Simulation summary

monoclinic copper cobalt selenide CuCo2Se3 [No. 11] was studied in r2SCAN+rVV10, where its maximum local magnetic moment equals 2.15 μ_B, its magnetisation μ0M equals 0.00 T and its energy of the lowest non-ferromagnetic order relative to the ferromagnetic state equals -81 meV per magnetic atom.

trigonal europium tantalum sulfide EuTa2S6 [No. 162] was studied in r²SCAN (remark: without spin-orbit coupling), where its computed energy band gap equals 0.13 eV.

Within r2SCAN+U, monoclinic Cu8Cr4Ge3O16 [No. 10] is found to have an energy lowering from the most stable collinear to a spiral spin structure of 0.0 meV per magnetic atom, a magnitude of the spin-spiral wave vector q of 0 ° per nm, a spin-spiral turn angle between the closest neighbors that turn, measured from collinear alignment of 0.00 degrees and a fraction of the spin-twist energy cost canceled by competing exchange interactions of 70 %.

monoclinic Nb2VSe8S [No. 11] was studied in r2SCAN+D4, where its net magnetization equals 0.00 μ_B/atom.

Within r²SCAN, trigonal tin germanide Sn5Ge4 [No. 164] is found to have a formation energy of 0.04 eV atom⁻¹.

Within r2SCAN+DMFT at 600 K with a fixed double counting, Nb2Fe3Ge [P63/mmc] (double counting: fixed, bands: r2scan, kelvin: 600) is found to have a magnetic-ion character at the poorer band edge in DMFT, set to 0 if gapless or if a wide band determines the gap of 0.00 %.

cubic Zr4CN3 [No. 221] was studied in r²SCAN, where its modulus of rigidity (G) equals 171 GPa and its Young's modulus (Y) equals 420 GPa.

Within r²SCAN, the (0001) facet of rhombohedral strontium nickel oxide SrNi4O8 [No. 166] is found to have an ionization potential of 2.23 eV.

Within r2SCAN+rVV10, monoclinic zirconium silver arsenide ZrAg4As3 [No. 11] is found to have a calculated density of 8.54 g/cm³, an energy relative to competing phases of 103 meV/atom and a D(EF) of 0.24 per eV per atom.

Within r²SCAN, rhombohedral Ac-Co-Ni compound AcCoNi2 [No. 166] is found to have a net magnetization of 0.00 μ_B/atom.

The (101) facet of orthorhombic Pd-Hg-Sn compound PdHg2Sn [No. 64] was studied in r2SCAN+rVV10, where its surface energy γ equals 0.60 J/m2.

Within r²SCAN, HoMnFeSi2 [Cccm] is found to have a volume of 15.3 Å³ per atom.

Within r²SCAN, GeTcO4 [I41md] is found to have a formation energy of -1.72 eV atom⁻¹.

triclinic magnesium iron oxide Mg8Fe2O11 [No. 2] was studied in r²SCAN, where its net magnetization equals 0.00 μ_B/atom.

cubic Ti-Fe-Cu compound Ti4Fe3Cu [No. 229] (no spin) was studied in r²SCAN, where its formation energy equals -0.14 eV atom⁻¹.

In the lab, GeO2 (phase not stated) shows a formation enthalpy of -580 kJ/mol (298 K). monoclinic germanium dioxide [No. 14] was studied in HSE06, where its formation energy equals -1.66 eV atom⁻¹.

Within r²SCAN, orthorhombic niobium vanadium oxide NbVO5 [No. 62] is found to have a volume of 14.8 Å³ per atom.

In experiments on SrBPO5 (trigonal, P3121), the density is 3.77 g/cm³ (experimental density). Within HSE06, trigonal strontium borophosphate [No. 144] is found to have a computed direct gap Eg^dir of 7.52 eV, a calculated density of 3.71 g/cm³ and an energy relative to competing phases of -23 meV/atom.

Within r²SCAN, orthorhombic cobalt oxyfluoride [No. 31] is found to have a volume of 10.3 Å³ per atom.

The (031) facet of orthorhombic Fe-Ni compound FeNi2 [No. 71] was studied in r²SCAN, where its work function φ equals 4.94 eV.

Within r2SCAN+rVV10, triclinic gallium tin tantalum sulfide GaSnTaS5 [No. 1] (remark: the magnetic order is undecided) is found to have a maximum local magnetic moment of 0.07 μ_B, a magnetisation μ0M of 0.01 T, an abs(P(EF)) of 27 % and an energy of the lowest non-ferromagnetic order relative to the ferromagnetic state of 2 meV per magnetic atom.

Within r2SCAN+rVV10, trigonal Ni-Pd compound NiPd2 [No. 164] is found to have a net magnetization of 0.00 μ_B/atom.

Within r2SCAN+U, rhombohedral LiZnTiRuO6 [No. 146] is found to have a formation energy of -2.08 eV atom⁻¹.

Within r²SCAN, the (001) facet of tetragonal V-Mn-Fe compound V4MnFe3 [No. 115] is found to have a work function φ of 4.15 eV.

The (105) facet of tetragonal bismuth zirconium oxide BiZr2O2 [No. 139] was studied in r²SCAN, where its surface energy γ equals 0.94 J/m2.

Within the RPA on formation and cohesion (on r2SCAN's orbitals), orthorhombic Zr2(CN2)N2 [No. 71] is found to have an atomisation energy per atom within the random phase approximation (RPA) of 6.51 eV atom⁻¹.

triclinic beryllium bismuth phosphide Be3Bi2P4 [No. 2] was studied in r2SCAN+rVV10, where its cohesive energy per atom equals 3.67 eV atom⁻¹ and its D(EF) equals 0.048 per eV per atom.

InSnSb [Cm] (no spin) was studied in r2SCAN+rVV10, where its calculated density equals 5.62 g/cm³, its cohesive energy per atom equals 3.03 eV atom⁻¹ and its D(EF) equals 0.044 per eV per atom.

tetragonal CuInSnGeAs4 [No. 82] was studied in r²SCAN, where its calculated density equals 5.58 g/cm³, its energy relative to competing phases equals 7 meV/atom and its D(EF) equals 0.00 per eV per atom.

Within r²SCAN, the (332) facet of tetragonal zirconium manganese silicide Zr4MnSi [No. 124] is found to have a work function φ of 3.82 eV.

orthorhombic chromium vanadium telluride CrVTe4 [No. 62] was studied in optB88-vdW, where its calculated density equals 6.65 g/cm³ and its D(EF) equals 0.81 per eV per atom.

orthorhombic Ba4CaScRuMoO12 [No. 59] was studied in r2SCAN+U+rVV10, where its compression modulus equals 143 GPa.